| Compound | Symmetry | Method | Atomic volume [Å^3/atom] |
|---|---|---|---|
| NiPtAu2 | P4mm | r2SCAN | 15.3 |
| Ta2NbGe | Cmcm | r2SCAN | 17.5 |